r2SCAN molecular dynamics predicts that the germanium recoil atom in cubic SiGe (F-43m) (E<sub>recoil</sub> = 17.2 eV, single run, T = 0 K, N = 144 atoms, CN = 4 (Si), PKA direction [-0.08 -1 -0.75], 33° off the PKA→Si bond vector, impact parameter b = 0.6 Å to Ge 3.9 Å ahead) has an excess potential energy over the defect-free crystal at t = 60.37 fs of 10.89 eV, an excess potential energy over the defect-free crystal at t = 91.18 fs of 13.81 eV, an excess potential energy over the defect-free crystal at t = 134.94 fs of 13.94 eV, an excess potential energy over the defect-free crystal at t = 199.42 fs of 11.06 eV, an excess potential energy over the defect-free crystal at t = 296.75 fs of 7.69 eV and an excess potential energy over the defect-free crystal at t = 444.75 fs of 8.64 eV.